First-principles data

HSE06 run on fluorite-type CoSi2 (Fm-3m), Cd substituting for Co, 1 in 16 finished: substitution energy = 3.6 eV
vdW-DF-cx run on MgCdSSe (Cm), (010) surface, 10.4 Å film (remark: doubtful: it includes the strain energy of another functional's geometry) finished: surface energy = 0.5 J/m²
SevenNet-0 (machine-learned potential) run on CaMg2Cu4 (I4/mcm) finished: shear modulus (Hill average) = 11.97 GPa, Young's modulus (Hill average) = 33.77 GPa, elastic constant C11 = 86.20 GPa, elastic constant C12 = 46.46 GPa, elastic constant C13 = 50.67 GPa, elastic constant C33 = 100.6 GPa
HSE06 run on Ruddlesden-Popper Ba₂ZrO₄, rubidium replacing barium (Rb_Ba), site fraction 1/10 (remark: doubtful: it includes the strain energy of another functional's geometry) finished: substitution energy = 5.1 eV
HSE06+D3 run on RhBr3 (C2/m), sheet, 3 layers finished: electron affinity = 4.3 eV
SOGGA run on Ag₂CdSiS₄ (Pmn2₁) (remark: doubtful: it includes the strain energy of another functional's geometry) finished: formation energy = -0.4 eV per atom
r2SCAN+rVV10 run on SnSi3 (C2/m), Ga substituting for Sn, 25% Ga finished: density of states within about 0.4 eV of the Fermi level = 0.090 states/eV per atom
HSE06 run on CaPd₂SiP (I4mm), (100) face, 8.2 Å thick layer finished: work function = 4.2 eV